DFT results

Task: estimate the TM result for the (100) surface of Pd2Si (space group P4/nmm) (9.3 Å film).
Answer: WF 4.66 eV
As measured, Pd2Si (P-62m) has a work function of 5.1 eV (approximate mid-value of reported values).

Q: What does PBEsol give for the (010) surface plane of Bi₃SbSe₆ (space group P2₁/m, no. 11) (slab thickness = 8.2 Å)?
A: The valence band maximum below the vacuum level is 5.22 eV.

Task: estimate the LDA result for Ti(Zr) in ZrInSb₂ (space group Amm2, no. 38) (site fraction 1/6).
Answer: density of states within about 0.4 eV of the Fermi energy 0.398 states/eV per atom

Task: estimate the PBEsol+SOC result for HfCrP (space group Pnma).
Answer: net magnetization 0.30 μ_B/atom